Computed values

| formula | space group | case | method | remark | result | lab value |
|---|---|---|---|---|---|---|
| ordered Ge0.5Si0.5O2 | C2221 | - | DFT (PBE) | - | ΔE_f -2.2 eV per atom | - |
| (010) MgCd2SeTe2 surface | Cm | 6.7 Å film | LAK | - | theoretical E_g 2.3 eV | - |
| SiC | R-3m | (11-20) surface, 7.7 Å film | non-SCC DFTB (tight binding) | - | γ_surf 2.4 J/m² | SiC (hexagonal, P63mc): mean surface energy = 3 J/m² |
| CrNiTe2 | - | (11-20)-oriented film, about 8 Å thick | DFT (PBE) | - | net magnetization 0.7 μ_B/atom | - |
| GaAl5As6 | Pmm2 | neutral vacancy on the Al sublattice (site 2 of 3), 24-atom cell | DFT (PBE) | - | theoretical max. energy gap near E_F 0.877 eV; theoretical HOMO-LUMO energy gap ΔE_HL 0.000 eV | - |
| Si7C | P-1 | B substituting for C, 1 in 4 | DFT (PBEsol) | doubtful: it relaxed to a cell whose proportions differ from the given one's by over 8% | density of states within about 0.4 eV of the Fermi energy 0.117 states/eV per atom | - |
| SnPtS2Se2 | P3m1 | - | r2SCAN+D3(BJ) | - | a-axis length 3.679 Å; cell length c 23.08 Å | - |
| ordered In0.25Ga0.25Al0.5N | Pm | neutral Ga-on-Al antisite (site 1 of 2), 32-atom cell, from the pure elements | PBE+D3(BJ) | doubtful: it includes the strain energy of another functional's geometry | formation energy E_f 1.9 eV | - |